Calculated properties

Within LAK, cubic Pd₃Ge (space group No. 221) (remark: doubtful) is found to have a density of states within about 0.2 eV of the Fermi energy of 0.242 states/eV per atom. Within r2SCAN, rhombohedral SnCd₃S₄ (space group No. 166) (constrained to the Cd₃GeS₄ lattice) is found to have a theoretical bandgap energy of 0.00 eV. monoclinic Cd₃Se₃O₁₀ (space group No. 4) (biaxial ε_∥ = -3%, (010) plane) was studied in PBEsol, where its total energy per atom referenced to zero strain equals 8.099 meV atom⁻¹ and its half-trace of the in-plane stress tensor (compression negative) equals -2.907 GPa. Within PBE, orthorhombic SnTi₃ (biaxial ε_∥ = +2%, (010) plane) is found to have a density of states within about 0.2 eV of the Fermi energy of 1.093 states/eV per atom, a total energy per atom referenced to zero strain of 6.099 meV atom⁻¹ and a half-trace of the in-plane stress tensor (compression negative) of 1.468 GPa. Within r2SCAN, cubic WC (remark: doubtful) is found to have an average Fermi velocity of 7.757 10⁵ m/s. orthorhombic ScBSb₂ (space group No. 51) was studied in HSE06, where its theoretical bandgap energy equals 0.00 eV. HfSiGe2 (space group P-4m2) was studied in r2SCAN, where its cell volume per atom equals 24.7 Å³ per atom. Within PET-OMat-S (machine-learned potential), wolframite-type TaScO₄ (under uniaxial strain of -0.5% in the [100] direction) is found to have a total energy per atom referenced to zero strain of 0.144 meV atom⁻¹ and an axial stress under uniaxial loading (tensile positive) of -0.779 GPa. Within PBE, MnFe2Co2Ni7 (space group Pmmm) is found to have a unit cell dimension a of 3.531 Å, a length of lattice vector b of 3.591 Å, a lattice constant c of 10.59 Å, a crystallographic density D_x of 8.602 g/cm³, a mean NN distance of 2.479 Å and a d_min(Fe–first shell) of 2.446 Å. Within PBE+D4, zinc-blende InSb ((111)-plane biaxial strain: +2%, cell clamped out of plane) is found to have a total energy per atom referenced to zero strain of 8.428 meV atom⁻¹ and a half-trace of the in-plane stress tensor (compression negative) of 1.834 GPa. Within PBEsol, tetragonal NbP (space group No. 109) is found to have a formation energy of -1.10 eV per atom. Within MS2, tetragonal Ge₅S₂SeTe₂ (space group No. 107) is found to have a CBM effective mass of 0.21 mₑ. cubic BaTiO3 (space group Pm-3m) (+2.4% biaxial strain in the (001) plane) was studied in SCAN, where its total energy per atom referenced to zero strain equals 14.94 meV atom⁻¹ and its half-trace of the in-plane stress tensor (compression negative) equals 7.714 GPa. Within r2SCAN, tetragonal Sn₂Ge₃Se₄Te (space group No. 107) (remark: doubtful: it includes the strain energy of another functional's geometry) is found to have a formation energy of -0.19 eV per atom. cubic Li₃SbO₄ (space group No. 215) was studied in MACE-MPA-0+D3(BJ) (machine-learned potential), where its elastic constant C11 equals 51.66 GPa, its elastic constant C12 equals 5.70 GPa and its elastic constant C44 equals -4.44 GPa. wurtzite SiGe (under uniaxial strain of -1.5% in the [112̄0] direction) was studied in GFN1-xTB (tight binding), where its theoretical bandgap energy equals 0.35 eV. Measurements on Si0.5Ge0.5 (alloy, amorphous) find an optical gap of 1.43 eV (film, hydrogenated a-Si,Ge:H, about 50 at.% Ge, magnetron sputtered, Tauc plot). Within rigid-ion Morse (force field), spinel Ni₂GeO₄ (biaxial ε_∥ = +1.6%, (001) plane) is found to have a cell volume per atom of 10.3 Å³ per atom. Ba2TiSnO6 (space group P4/mmm) (-2% biaxial strain in the (110) plane) was studied in PBE, where its ε_⊥ (normal to the (110) plane) equals 1.203 %. Within PET-MAD-S 1.6 (machine-learned potential), rhombohedral Al₂NP (space group No. 160) is found to have a lowest zone-centre optic mode frequency (negative when imaginary) of 166.1 cm-1. Sn3GeSi2N8 (space group Pm) was studied in PBE, where its cell volume per atom equals 13.8 Å³ per atom. fluorite-type CoSi₂ (space group No. 225) (10 GPa) was studied in LDA (VWN), where its density of states within about 0.2 eV of the Fermi energy equals 0.321 states/eV per atom and its average Fermi velocity equals 7.814 10⁵ m/s. Within PBE, tetragonal Al₅ZnCu₃Mn₃ (space group No. 99) (remark: doubtful: it includes the strain energy of another functional's geometry) is found to have a formation energy of -0.20 eV per atom. A two-dimensional structure of SnSeTe was studied in r2SCAN (remark: doubtful), where its EA equals 5.58 eV. tetragonal CoNiSi₄ (space group No. 123) was studied in PET-OMat-S (machine-learned potential), where its cell volume per atom equals 12.9 Å³ per atom.